crystal	symmetry	system	theory	remark	result
sinoite (Si₂N₂O)	-	pair made of a P atom occupying a Si lattice site and a H interstitial, charge -1, spin 1/2, about C1 symmetry, nucleus: Si with 1 O at 1.62 Å and 3 N at 1.73 to 1.74 Å, 3.11 Å from the atom with the most spin	hybrid DFT (HSE06)	this charge is never the stable one	Voronoi atomic spin population ρ 0.007 electrons; s contribution to the site's PAW-sphere spin magnetisation 0.002 electrons; net p-electron spin within the atom's projector augmented-wave sphere 0.003 electrons; d contribution to the site's PAW-sphere spin magnetisation 0.002 electrons
the reaction Al(N(CH3)2)3* + RuCl2(CO)3* → Al(N(CH3)2)3Cl* + RuCl(CO)3* on Al-terminated RuAl(100)	-	-	RPBE//rev-vdW-DF2	this method puts whole depositions too far uphill	ΔE_rxn (species adsorbed separately) -0.32 eV
OH-terminated a-WO₃ (4.1 OH/nm²) as a model for tungsten native oxide	-	(ethylcyclopentadienyl)(pyrrolyl)ruthenium adsorbed, supercell area of 1.46 nm²	r2SCAN+rVV10	one patch of a glass that a learned potential made	difference in cell dipole moment, after minus before adsorption (positive if its positive end points outward) 0.80 e Å; adsorption-energy ZPE correction 0.06 eV; harmonic entropy change of adsorption, ΔS_ads(250 °C, 1 bar) -207 J/(mol K)
vacuum-separated ZrO₂ (100) slab containing 2 cation planes and constructed from the non-centrosymmetric orthorhombic structure (space group Pca2_1)	-	c as the polar axis, 2 O removed from each side per 26 Å² cell, 2 F added for every O removed	LDA on r2SCAN+rVV10 geometries	not checked against measurements	E_surf (mean of both faces, relative to the crystal and free HF and H2O at 0 K) -1.16 J m⁻²; formation energy relative to bulk monoclinic P21/c and gas-phase HF and H₂O at 0 K -891.9 meV per cation; energy of the uncleaved crystal above the bulk monoclinic phase (space group P21/c) 40.1 meV per cation; magnitude of the vacuum-level step across the film 0.00 eV
amorphous In-Ga-Zn oxide (In:Ga:Zn = 4:1:1)	-	O atom (bonded to 2 In, 1 Ga and 1 Zn; 2.78 Å from the defect) at an O vacancy holding one H (charge +1; as H on metal; the missing O was bonded to 2 In, 1 Ga and 1 Zn; nearest metals In at 2.1 Å, Ga at 2.1 Å, In at 2.2 Å, Zn at 2.4 Å and Zn at 3.4 Å)	DFT (r2SCAN)	not checked against measurements; a learned potential made the glass; without the cell's charged background, about 0.2 eV higher per unit of positive charge; with the core hole its sign may differ	initial-state chemical shift of the O 1s binding energy from its mean in the defect-free film 1.12 eV; initial-state oxygen 1s core-electron binding energy minus that of the same atom without the defect 0.60 eV
CH₂NC/Mo₅Si₃(110) (Si-terminated)	-	-	rev-vdW-DF2	this method missed its lab check	reaction energy to form it from the gases CH₄, NH₃ and H₂ 3.00 eV
indium zinc oxide (amorphous, 1 In per 3 Zn)	-	Zn atom (bonded to 4 O; to 5 O without the defect; 2.60 Å from the defect) at an O vacancy holding one H (charge +1; as H on metal; the missing O was bonded to 2 In and 2 Zn; nearest metals Zn at 1.8 Å, In at 2.2 Å, In at 2.4 Å, Zn at 2.6 Å and Zn at 3.0 Å)	HSE06 on r2SCAN geometries	such values missed their lab check; a learned potential made the glass	QCC C_Q for Zn-67 23.4 MHz
near-interfacial C atom occupying one Si site in a stack of SiO₂ on the polar planes of 4H-SiC	-	3.2 Å from the SiO₂/4H-SiC(0001) Si-face interface (interface 1), on the 4H-SiC side	TASK	one site in one model; one charge is only metastable; the same calculation in HSE06 missed its lab check	+1/0 CTL referenced to the 4H-SiC VBM -0.44 eV
gaseous Ta(allyl)Cl4	-	name: (allyl)tetrachlorotantalum	ωB97M-V without VV10//ωB97X-D3(BJ)	not checked against measurements	average static electronic dipole polarizability 20.5 Å3
gaseous NbCl2	-	name: niobium dichloride	PBE0-D3(BJ)//ωB97X-D3(BJ)	the doublet is spin-contaminated, so the true gap may differ much	doublet-state electronic energy with respect to the quartet state 0.59 eV
ZnF2(110) with one added ZnF2 unit	-	reaction Zn* + F* + Sn(acac)2(g) → Zn(acac)* + SnF(acac)(g) at the added Zn atom (originally bonded to 5 F), 1.65 nm² cell	rev-vdW-DF2//r2SCAN+rVV10	not checked against measurements	reaction energy of ligand uptake -1.11 eV
wurtzite GaN	P6₃mc	pair made of a Fe atom occupying a Ga lattice site and a H interstitial, charge 0, spin 2, about Cs symmetry, nucleus: Fe with 1 H at 1.87 Å and 3 N at 1.93 to 1.94 Å, part of the defect and with the most spin	hybrid DFT (HSE06)	transition-metal guests' couplings missed their lab check; the orbital term is left out, and may be large	isotropic component of the ⁵⁷Fe A tensor -17.3 MHz; ⁵⁷Fe dipolar hyperfine parameter A_dip (A∥ = A_iso + 2A_dip) -4.98 MHz
V₇Al₄₅	C2/m	-	rev-vdW-DF2	-	phonon cutoff frequency ν_max, excluding LO–TO splitting 444 1/cm; zero-point vibrational energy 0.044 eV per atom; vibrational contribution to the molar entropy at 298 K, per mole of formula units 1295.2 J/(mol K)
[Ti(C₆H₈N₃O₂)(OH)₃] in water	-	distorted octahedral, singlet, ligand bound by 1 amine N, 1 carboxyl O and 1 ring N, protonated at ring N; ligand, in any protonation state: L-histidinate	ωB97M-V/SMD//B3LYP-D4 with no outer waters	-	E(HOMO) -8.938 eV; lowest unoccupied molecular orbital (LUMO) energy (state may be diffuse) 0.602 eV; continuum solvation energy -162.8 kJ mol⁻¹; molecular dipole moment 14.17 D
indium gallium oxide (amorphous, 3 In per 1 Ga)	-	O atom (bonded to 3 In; 3.13 Å from the defect) at an O vacancy holding one H (charge +1; as H on metal; the missing O was bonded to 2 In and 2 Ga; nearest metals Ga at 2.0 Å, In at 2.1 Å, Ga at 2.3 Å, In at 2.7 Å and Ga at 3.3 Å)	HSE06 on r2SCAN geometries	such values missed their lab check; a learned potential made the glass	C_Q(¹⁷O) -3.66 MHz
GeSi3	P-4m2	Y on Si's site, an ordered alloy, on the 2g site with 2 Si + 2 Ge neighbours at a mean 2.38 Å, in the growth that favours it most, with chemical potentials relative to the elements of -2.07 eV for Y and 0 eV for Si	r2SCAN with HSE06 band edges	not converged with the cell's size; not checked against measurements	defect formation energy of the +1 charge state for E_F at the valence band edge 3.93 eV; defect formation energy of the 0 charge state for E_F at the valence band edge 4.27 eV; defect formation energy of the -1 charge state for E_F at the valence band edge 4.66 eV; defect formation energy at mid-gap 4.19 eV